Calculated properties

| formula | symmetry | functional | result |
|---|---|---|---|
| Ba2Ag3AuSb4 | P-4m2 | r²SCAN+rVV10 | mean Ba Bader volume 27.5 Å3; mean Ag Bader volume 22.3 Å3; mean Au Bader volume 26.0 Å3; mean Sb Bader volume 29.7 Å3 |
| Ca2Pd4AuSb3 | P-4m2 | r2SCAN | volume-normalized absorption cross section of a small nanosphere in water (400–700 nm) 29 μm²/μm³; volume-normalized absorption cross section of a small nanosphere in water (700–1350 nm) 7.0 μm²/μm³ |